| formula | method | remark | Δ‡H (one step, 298 K, from separated reactants) [kJ mol⁻¹] |
|---|---|---|---|
| gas-phase reaction HfCl4 + H2O → HfCl3(OH) + HCl | CCSD(T)//PBE0-D3(BJ) | not checked against measurements; the barrier from the reactants' complex may be much higher | 14.3 |